Sn2Nb3Hf (Amm2, No. 38)
functional: r2SCAN
mean distance from Hf to its 14 nearest neighbours: 3.155 Å

HfTi3Ir4 (Imm2)
functional: r2SCAN
mean distance from Hf to its 14 nearest neighbours: 2.920 Å